Calculated properties

With ωB97X-D3(BJ), we obtain for the gas-phase ligand exchange Rh(CH2CHCH2)3 + TiCl4 → Rh(CH2CHCH2)2Cl + Ti(CH2CHCH2)Cl3 a distance between the Rh and C atoms of the reacting bond in the first reactant of 2.13 Å, a Mayer bond order of the reacting Rh-C bond in the first reactant of 1.77, a q(Rh) (Hirshfeld, reactant 1) of 0.39 e, a second reactant's reacting Ti–Cl bond length of 2.16 Å, a Mayer bond order of the reacting Ti-Cl bond in the second reactant of 1.20 and a Hirshfeld (stockholder) charge of titanium in the second reactant of 0.42 e. Calculations on the transition state of the gas-phase protolysis Rh(MeCp)(chd) + N2H4 → Rh(NH2NH)(chd) + MeCpH (singlet path; MeCpH: 1-methylcyclopentadiene, chd: 1,3-cyclohexadiene) with ωB97X-D3(BJ) yield a distance between the Rh and C atoms of the bond being broken of 2.30 Å, a MBO of the breaking Rh–C bond of 0.74, a distance between the H and N atoms of the bond being broken of 1.58 Å, a MBO of the breaking H–N bond of 0.19, a Rh···N separation in the nascent bond of 2.02 Å and a MBO(Rh···N) for the bond being formed of 0.70. With ωB97X-D3(BJ), we obtain for the transition state of the gas-phase ligand exchange Rh(CH2CHCH2)3 + TiCl4 → Rh(CH2CHCH2)2Cl + Ti(CH2CHCH2)Cl3 (singlet path, step 1 of 2) a Rh–C distance (bond broken in the reaction) of 2.31 Å, a Mayer bond order of the Rh–C bond broken in the reaction of 0.90, a Ti–Cl distance (bond broken in the reaction) of 2.28 Å, a Mayer bond order of the Ti–Cl bond broken in the reaction of 0.95, a distance between the Rh and Cl atoms that become bonded in the reaction of 3.15 Å and a MBO of the Rh–Cl bond that forms in the reaction of 0.12. With ωB97X-D3(BJ), we obtain for the gas-phase ligand exchange RhH(CO)4 + Ga(CH3)3 → Rh(CH3)(CO)4 + GaH(CH3)2 a r(Rh–C) for the bond formed in the first product of 2.13 Å, a Mayer bond order of the new Rh-C bond in the first product of 0.88, a q_Rh (Hirshfeld, product 1) of 0.21 e, a Ga-H bond length in the second product (bond formed by the reaction) of 1.58 Å, a Mayer's bond order for the new gallium-hydrogen bond in the second-listed product of 0.94 and a q(Ga) (Hirshfeld, second product) of 0.47 e.